## monoclinic zirconia, point defect Y(Zr), charge +1, spin 1, about C1 symmetry, nucleus: O with 2 Zr at 2.12 to 2.14 Å, 1 O at 2.26 Å and 1 Y at 2.26 Å, 2.65 Å from the atom with the most spin
hybrid DFT (HSE06) results
remark: a lower, rearranged state exists
p contribution to the site's PAW-sphere spin magnetisation: 0.394 electrons